DFT results

Task: estimate the rev-vdW-DF2 result for W<sub>4</sub>SeTe<sub>7</sub> (P3m1, trigonal).
Answer: hole conductivity effective mass (directional harmonic mean) 1.358 m_0

Task: estimate the r2SCAN result for B2 ruthenium monosilicide (-1.5% (110) biaxial strain) (remark: without LO-TO splitting).
Answer: ω<sub>max</sub>(Γ) 284 cm^-1

Task: estimate the PBEsol result for ScCuCl<sub>4</sub> (Cmmm, orthorhombic) (under 6 GPa pressure).
Answer: computed bandgap energy 0.7 eV

Q: What does PBEsol give for Nb<sub>2</sub>TaCaO<sub>6</sub> (Amm2, orthorhombic) (-4.5% (100) biaxial strain)?
A: The density of states N(E) averaged over approximately E<sub>F</sub> ± 0.2 eV is 0.449 states/eV per atom, the strain energy is 57.66 meV/atom and the average in-plane normal stress (+ tensile, − compressive) is -16.44 GPa.

Q: What does HSE06 give for GaInAs<sub>2</sub> (R3m, rhombohedral) (in the InGaP<sub>2</sub> lattice)?
A: The computed smallest direct gap is 0.858 eV.
Experiment gives Ga0.5In0.5As (alloy, F-43m) a band gap of 0.72 eV (polycrystal, 300 K, direct, n = 5e16 to 2.5e18 cm-3, photoconductivity).

Task: estimate the HSE06 result for GeSi<sub>2</sub> (Cm, monoclinic) (under 6 GPa pressure).
Answer: computed bandgap energy 0.9 eV

Q: What does PBEsol give for TaTi (Cmmm, orthorhombic) (in the HfTa lattice)?
A: The computed bandgap energy is 0.0 eV.

Task: estimate the PET-OMAD-S (machine-learned potential) result for SnSiGe<sub>2</sub> (P3m1, trigonal).
Answer: volume per atom 25 Å³ per atom